First-principles data

r2SCAN ΔSCF on r2SCAN+rVV10 geometries run on clean Si(100)-p(2×2) with buckled dimers, surface Si atom (bonded to 3 Si, and to N of the adsorbate; 0.4 Å below the adsorbate-free surface's top heavy atom; one of 2 alike) beside intact adsorbed Zr(NMe2)4, coverage = 0.85/nm2 (remark: its lab check passed, but had no case like this) finished: BE(Si 2p3/2) relative to E_vac of the surface prior to adsorption (single-line experimental calibration) = 104.74 eV, XPS chemical shift of Si 2p3/2 from the substrate component = 0.49 eV, Si 2p3/2 initial-state shift vs. the substrate line = 0.35 eV, final-state component of the Si 2p3/2 CLS (referenced to the substrate line) = 0.14 eV
rev-vdW-DF2 run on AlCl₂I(ads) → AlClI(ads) + Cl(ads) on NiAl(110) with mixed Al/Ni termination (remark: this method missed its lab check; a pose with a barely broken bond is lower) finished: activation barrier relative to the adsorbed reactant = 0.48 eV
r2SCAN meta-GGA run on amorphous phase of In-Ga-Zn-O with 1:4:1 cation stoichiometry, O atom (bonded to 1 In and 3 Ga; 3.09 Å from the defect) at an O vacancy holding two H (charge +2; as one H on metal and a hydroxyl; the missing O was bonded to 1 In and 2 Ga; nearest metals Ga at 1.6 Å, Ga at 2.0 Å, In at 2.6 Å, Ga at 3.2 Å and Ga at 3.3 Å) (remark: such values missed their lab check; a learned potential made the glass) finished: nuclear quadrupole coupling constant C_Q of ¹⁷O = -2.44 MHz, electric-field-gradient (EFG) asymmetry η = 0.88
rev-vdW-DF2 run on coherent epitaxial Pb film on W(100) (remark: the same calculation in r2SCAN+rVV10 missed its lab check on wetting; the program warned about an electronic state) finished: energy released per atom on forming the first monolayer from free gas-phase atoms (positive if exothermic) = 4.39 eV
PBEsol on HSE06 geometries run on α-gallium nitride, point defect Coᵢ, charge +1, spin 1, about C3v symmetry, nucleus: Ga with 4 N at 1.94 to 1.97 Å, 3.98 Å from the atom with the most spin, mean of 3 alike (remark: the isotropic part lacks core polarization) finished: isotropic hyperfine parameter a(⁶⁹Ga) = 18.3 MHz, b(⁶⁹Ga) (axial hf term, A∥ = a + 2b) = 1.64 MHz
HSE06 hybrid DFT run on α-alumina, point defect P_Al, total spin moment of 1 μB in the -1 charge state and 0 μB in the -2 charge state (remark: such energies were too low in their lab check) finished: classical (Franck-Condon) emission energy for radiative electron capture at charge -1 = 0.30 eV, Franck-Condon photoionization energy for electron release from charge -2 = 3.82 eV, vertical luminescence energy for valence-band hole capture, initial defect charge -2 = 4.30 eV, E_abs for hole photoemission to the valence band from q = -1 (vertical) = 7.81 eV
HSE06 hybrid DFT run on N on O's site in amorphous In-Ga-Zn oxide (In:Ga:Zn = 1:3:2), at an O site originally bonded to Ga at 1.87 Å, In at 2.07 Å, In at 2.07 Å (remark: a learned potential made the glass; not checked against measurements, and a related check on crystals missed; one site in one model) finished: O-vacancy filling reaction energy vs. ½N₂ (q_empty = 0, q_filled = -1, EF at CBM, favorable below zero) = 0.87 eV, O-vacancy filling reaction energy vs. ½N₂ (q_empty = +2, q_filled = -1, EF at CBM, favorable below zero) = -0.68 eV
DFT (PBEsol) run on amorphous SiO2 with 4.1 OH per nm², band of the antisymmetric deformation of CH3 bonded to C (2 modes per cell) at the reacting site after the step O-H* + Si(nPr)(OMe)3 → O-Si(nPr)(OMe)2* + MeOH, 1.5 nm² cell (remark: not checked against measurements; one small patch, and a learned potential made the glass; the product may have lower forms; rough, from few k-points) finished: integrated IR absorption intensity per cell, summed over both in-plane polarisations = 17 km/mol
B2GP-PLYP-D3(BJ)//ωB97X-D3(BJ) run on gas-phase ion-pair formation e⁻ + AsH2(SiMe3) → AsH2⁻ + SiMe3⁺ + e⁻ (remark: not checked against measurements) finished: thermodynamic threshold (T = 0 K) = 7.98 eV
r2SCAN+rVV10 run on a-SiOCN (11 at.% H, Si₄₀O₄₀N₁₈C₁₀H₁₄ supercell), one H2O molecule, TS at the diffusion bottleneck of one supercell, ring containing 10 Si, 3 C, 2 N and 5 O, centred 2.29 Å from the nearest atom of the undistorted network, closest approach H···O 1.59 Å (remark: the glass is a bond-switching model; for the intact gas, which may also react with the glass) finished: harmonic wavenumber ν̃ of the 7th highest guest mode in a rigid glass matrix = 340 cm^-1, harmonic wavenumber ν̃ of the 8th highest guest mode in a rigid glass matrix = 160 cm^-1
PBEsol ΔSCF on r2SCAN+rVV10 geometries run on Ir(111) with a quarter monolayer of O adsorbed at fcc hollows in a (2×2) pattern, Ru atom (bonded to H and 10 C) of intact adsorbed Ru(EtCp)2, coverage = 0.98/nm2 (remark: not checked against measurements; partly dissociated, with a bond stretched by over 18%; less sure for a transition metal in a compound) finished: core-level Ru 3d5/2 binding-energy shift (relative to Ru bonded to 10 C in gaseous Ru(EtCp)2, after adding the adsorbate-free surface's work function) = 0.87 eV
HSE06-D3//r2SCAN+rVV10 run on ZnMe2 adsorbed on bare Ge(100), with buckled dimers (p(2×2)), coverage 0.78 per nm², reacted: split into ZnCH3 (on Ge) and CH3 (on Ge), 1 Zn-C bond opened (remark: the same calculation in r2SCAN+rVV10 missed its lab check; other products may be lower) finished: adsorption energy with surface reaction, referenced to the gas-phase molecule (exothermic negative) = -2.10 eV
ωB97M-V with measured sublimation enthalpies run on the reaction Ru(dmpd)2(g) + 4 chd(g) → Ru(s) + 4 cyclo[CH2CH2CH2CH2CHCH](g) + 7/3 C6H6(g), chd: 1,3-cyclohexadiene, dmpd: 2,4-dimethylpentadienyl (remark: this method missed its lab check) finished: ΔH(298 K) of reaction = -4.82 eV
r2SCAN+rVV10//rev-vdW-DF2 run on CH₃CHCH₂ adsorbed on the nitrogen-terminated (10-11) face of epsilon-phase TaN (remark: the same calculation in rev-vdW-DF2 missed its lab check on binding energies) finished: harmonic ΔG_ads at 200 °C, 10 Pa = -1.04 eV, harmonic ΔG_ads at 300 °C, 10 Pa = -0.76 eV, harmonic ΔG_ads at 400 °C, 10 Pa = -0.48 eV
HISS run on N_O in amorphous In-Ga-Zn-O (In:Ga:Zn = 1:2:1), fourfold O site in the pristine host, with Zn at 1.99 Å, In at 2.16 and 2.23 Å, and Ga at 2.18 Å (remark: a learned potential made the glass; not checked against measurements, and a related check on crystals missed; a single hole may be bound too weakly; one site in one model) finished: donor ionization energy (0/1+) = 2.75 eV, transition level ε(1−/0) measured down from the CBM = 0.87 eV, transition level ε(0/1+) measured from the VBM = 0.87 eV, acceptor ionization energy (1−/0) = 2.75 eV
r2SCAN ΔSCF run on InGaZnO4 (space group P2/m), Hf on In's site next to Hf on In's site, Ga and Zn ordered in rows, charge +2, on the In site with 6 O at 2.17 to 2.23 Å, atom: O with 2 Ga at 1.86 to 2.05 Å and 2 Zn at 2.04 Å, 5.0 Å from the defect (remark: such values missed their lab check) finished: oxygen 1s core-electron binding energy minus its value at the same site in the defect-free lattice = 0.93 eV, O 1s binding energy minus its site-averaged value in the defect-free lattice = 1.00 eV, initial-state component of the oxygen 1s XPS chemical shift, referenced to the same crystallographic site in the defect-free host = 0.96 eV, final-state term of the O 1s CLS (referenced to the equivalent site in the defect-free bulk) = -0.03 eV
rev-vdW-DF2 run on the reaction cyclo[C(CH3)(SiH3)CHCHCHCH]* → cyclo[C(CH3)(SiH2)CHCHCHCH]* + H* on Si-terminated PtSi(011) (axes b < a < c) (remark: not checked against measurements) finished: ΔEr (each adsorbed species calculated separately) = -1.21 eV
r2SCAN on r2SCAN+rVV10 geometries run on bare NiSi(010), in the setting Pnma, whose b is the shortest axis, C atom (bonded to 2 H, N and C) of intact adsorbed HNEtMe, coverage 0.89 per nm² (remark: the thin slab distorts; the surface is metastable, as it has a lower form) finished: ground-state Bader charge of C = 0.32 e, Bader atomic charge q(C) in the core-hole final state, hole charge counted = -0.81 e, adsorbate Bader electron gain in the core-hole state (overstates charge transfer) = 0.33
PBEsol ΔSCF on r2SCAN+rVV10 geometries run on clean (-111) face of HfO₂ in the monoclinic phase, surface O atom (bonded to 2 Hf, and to Si of the adsorbate; 0.1 Å above the adsorbate-free surface's top heavy atom) beside the adsorbed product of the step SiMe3(NMe2) → SiMe3* + NMe2*, coverage = 0.76/nm2 (remark: its lab check passed, but had no case like this; the product may have lower forms) finished: BE(O 1s) relative to E_vac of the surface prior to adsorption (single-line experimental calibration) = 536.23 eV, XPS chemical shift of O 1s from the substrate component = 0.58 eV
ωB97M-V//ωB97X-D3(BJ) run on the gas-phase dissociation TiCp(OH)⁺ → Ti(OH) + Cp⁺ (remark: not checked against measurements; unsure, as CCSD(T) disagrees; a ground state's spin is unsure) finished: E_diss at 0 K = 6.77 eV
transition-state theory with Eckart tunneling on r2SCAN-D4//ωB97X-D3(BJ) run on gas-phase reaction NiCl₂ + HCOOH → Ni(HCOO)Cl + HCl (remark: the same calculation in ωB97M-V missed its lab check on rates; overstated, as the saddle lies below the reactants) finished: log10 k at 100 °C (high-pressure limit, k in cm³ molecule⁻¹ s⁻¹) = -10.4, log10 k at 200 °C (high-pressure limit, k in cm³ molecule⁻¹ s⁻¹) = -10.4, log10 k at 300 °C (high-pressure limit, k in cm³ molecule⁻¹ s⁻¹) = -10.7, log10 k at 400 °C (high-pressure limit, k in cm³ molecule⁻¹ s⁻¹) = -11.0
transition-state theory on HSE06-D3(BJ)//r2SCAN+rVV10 run on OH-covered Cu₂O(100) (5.6 bridging OH per nm²), a model for native Cu oxide, reaction O-H* + Hf(NMe2)4 → O-Hf(NMe2)3* + HNMe2 (Hf(NMe2)4 = tetrakis(dimethylamido)hafnium) at a full inhibitor layer of butylphosphonic acid (bound by BuPO3H2 + OH* → PC4H10O3* + H2O; 5.6 per nm²), less one molecule per cell,, 1.43 nm² supercell, gas pressure 10 Pa (remark: not checked against measurements; a surface atom is drawn up, over an unknown barrier; from a constrained structure, not a true saddle; the final products' energy is unknown; the reference layer relaxed to a lower form; with estimated vibrations) finished: log₁₀ of the net reaction rate per surface site (s⁻¹) at 150 °C, side reactions ignored = -86.9, log₁₀ of the net reaction rate per surface site (s⁻¹) at 250 °C, side reactions ignored = -71.3, log₁₀ of the net reaction rate per surface site (s⁻¹) at 350 °C, side reactions ignored = -60.7
scalar-relativistic r2SCAN run on an isolated pair of neutral Be and Y atoms, lowest electronic state found, classical scattering by the repulsive part of the potential, Be striking Y at rest, by laboratory energy (remark: not checked against measurements) finished: Sn(E = 110 eV) = 43.3 eV Å², Sn(E = 330 eV) = 67.2 eV Å², Sn(E = 1101 eV) = 96.1 eV Å², Sn(E = 3304 eV) = 112 eV Å²
DFT (PBEsol) run on Pca2₁ ZrO₂ with 12.5% La on cation sites and 6.25% F on anion sites, fully relaxed, one Zr₂₈La₄O₆₀F₄ SQS, lowest unconstrained polarization switching pathway found for 32 f.u. (remark: not checked against measurements) finished: ferroelectric switching energy barrier = 37.7 meV per formula unit
transition-state theory on optB88-vdW//r2SCAN+rVV10 run on hydroxylated monoclinic ZrO2(-111), with 4.5 bridging OH per nm², pyridine adsorbed, 1.33 nm² cell (remark: not checked against measurements; includes a rearrangement of the surface) finished: Arrhenius activation energy Ea,des for desorption of the intact molecule, T = 250 °C = 1.12 eV, log10[k_des,mol (s⁻¹)] at 150 °C = 3.6, log10[k_des,mol (s⁻¹)] at 250 °C = 6.2, log10[k_des,mol (s⁻¹)] at 350 °C = 7.9, log10[k_des,mol (s⁻¹)] at 450 °C = 9.1
r2SCAN+rVV10 run on uncovered (111) face of CoSi₂ with a terminal silicon–cobalt–silicon trilayer, surface Co atom (bonded to H and 7 Si, and to B of the adsorbate; 0.4 Å below the adsorbate-free surface's top heavy atom) beside reacted B2H6 (split into B2H5 (on Co and Si) and H (on Co)), coverage = 0.91/nm2 (remark: other products may be lower) finished: d(Co–H) = 1.60 angstrom, shortest Co-Si bond distance = 2.30 angstrom, longest Co–Si bond = 2.50 angstrom, Co–B(ads) bond length = 2.08 angstrom
r2SCAN on r2SCAN+rVV10 geometries run on BPSG (Si₂₈B₆P₄O₇₅ model, Si:B:P = 14:3:2), reaction Si-O + HF → Si-F + H-O of one molecule with one Si-O bond, at a typical Si–O–Si linkage of 150°, breaking bond 1.61 Å, target Si bonded to 4 O, leaving O to 2 Si (remark: the same calculation in r2SCAN+rVV10 missed its lab check on reaction energies; the glass is a bond-switching model) finished: ΔrE relative to the infinitely separated molecule and glass, negative if exoergic = 0.18 eV
scalar-relativistic r2SCAN run on an isolated pair of neutral Na and Hg atoms, lowest electronic state found finished: energy of the next electron configuration found above the lowest at 2.6 Å separation = 0.97 eV
r2SCAN+rVV10 on rescaled rev-vdW-DF2 geometries run on Si-terminated NbSi₂(10-12) with one Si atom in the surface plane replaced by N, N does not stay on-site when relaxed (remark: the same calculation in rev-vdW-DF2 missed its lab check on pure metals) finished: substitution energy of N for Si (N referenced to gas-phase NH₃ minus 3/2 H₂, Si to solid Si) = 1.19 eV, segregation energy relative to the equivalent site 4.1 Å below the surface (negative if this site is favored) = -2.05 eV
r2SCAN meta-GGA run on H_i in a-In-Ga-O (In:Ga = 1:1), charge -1, H bonded to an O whose In neighbours lie at 2.11, 2.18, 2.27 Å, next O at 1.54 Å from the H (remark: a learned potential made the glass; this method's wavenumbers just missed their lab check) finished: ω(O-H), harmonic stretch = 3035 cm^-1, d(O–H) = 0.995 angstrom, Bader atomic charge of H = 0.62 e
PBE0-D3(BJ)//ωB97X-D3(BJ) run on gas-phase dissociative electron attachment e⁻ + In(SiMe3)Cl2 → InCl2⁻ + SiMe3 (remark: not checked against measurements) finished: thermodynamic threshold (T = 0 K) = -0.45 eV
r2SCAN on r2SCAN+rVV10 geometries run on a-La₂O₃, reaction La-O + HF → La-F + H-O of one molecule with one La-O bond, min. found across such bonds (remark: the same calculation in r2SCAN+rVV10 missed its lab check on reaction energies; a learned potential made the glass; the search is unsure in glasses with a metal; the attacked bond doesn't fully break) finished: ΔrE relative to the infinitely separated molecule and glass, negative if exoergic = -3.02 eV